When cubic Lu2CdSe4 (Fd-3m) (temp. 300 K) is calculated with r2SCAN+rVV10, the cubic anharmonic force as a percentage of the harmonic force at classical thermal displacements is 20, the Γ_4ph as a percentage of Γ_total for heat-carrying phonons is 13 and the percentage contribution of tunneling to thermal conductivity is 5.
When monoclinic BeSnAsP (Cc) is calculated with HSE06+SOC, the relaxation-time-normalized electrical conductivity of the undoped crystal along its most conductive axis at 900 K is 0.0027 ×10¹⁸ per Ω m s, the σ/τ (no doping, second principal direction, T = 900 K) is 0.0019 ×10¹⁸ per Ω m s and the smallest principal value of intrinsic σ/τ at 900 K is 0.00085 ×10¹⁸ per Ω m s.
When orthorhombic LiNdTi2O6 (Pmc2_1) is calculated with r2SCAN, the NLO coefficient d_powder is 10.3 pm/V, the largest nonlinear optical coefficient d with fundamental and second harmonic polarised in the same direction is 18.2 pm/V and the nonlinear optical Miller delta δ_M is 0.143 pm/V.
We ran r2SCAN on cubic Ca6Mg2O (Fm-3m) and found that its electron–phonon coupling constant λ is 0.31, its percentage of the electron-phonon coupling constant λ from the three lowest branches is 22 %, its critical temperature for superconductivity is 0.00 K, its anisotropic superconducting transition temperature is 0.00 K, its renormalized Sommerfeld coefficient γ_0(1 + λ_ep) is 28 mJ/(K² mol of formula units) and its N_↑(E_F) + N_↓(E_F) is 1.00 per eV per atom.